Simulation summary

transition-state theory on HSE06-D3(BJ)//r2SCAN+rVV10 run on (100) silicon with a 2×1 dimer reconstruction and every dimer atom singly H-terminated, etch step (*Si)2(*SiH)Si(NH2) + HF(g) → (*Si)2SiF(NH2) + *SiH2 (HF breaking the Si-Si dimer bond), in-plane cell area of 1.18 nm² (remark: r2SCAN+rVV10 missed its lab check on barriers) finished: common logarithm of the rate in s⁻¹ per empty site for crossing the barrier from the gas at 1 Torr and 25 °C = -17.0, common logarithm of the rate in s⁻¹ per empty site for crossing the barrier from the gas at 1 Torr and 250 °C = -8.4, common logarithm of the rate in s⁻¹ per empty site for crossing the barrier from the gas at 1 Torr and 600 °C = -3.8, log₁₀ of the surface reaction rate constant k (s⁻¹) from the adsorbed state at 25 °C = -14.5, log₁₀ of the surface reaction rate constant k (s⁻¹) from the adsorbed state at 250 °C = -2.5, log₁₀ of the surface reaction rate constant k (s⁻¹) from the adsorbed state at 600 °C = 3.9
transition-state theory on r2SCAN+rVV10 run on SiO2(101) (α-cristobalite) with 4.9 F nm⁻², ligand transfer F* + In(CH3)3 → CH3* + InF(CH3)2, which hands CH3 to a top Si atom (originally bonded to 3 O and 1 F), cell area 1.63 nm² (remark: this method missed its lab check on barriers) finished: log10 of the pseudo-first-order rate constant in s⁻¹ per free site, from the gas at 1 Torr and 150 °C = -6.1, log10 of the pseudo-first-order rate constant in s⁻¹ per free site, from the gas at 1 Torr and 250 °C = -5.1, log10 of the pseudo-first-order rate constant in s⁻¹ per free site, from the gas at 1 Torr and 350 °C = -4.4, log10 k (k in s⁻¹) at 150 °C, starting from the adsorbed state = 0.6, log10 k (k in s⁻¹) at 250 °C, starting from the adsorbed state = 2.6, log10 k (k in s⁻¹) at 350 °C, starting from the adsorbed state = 3.9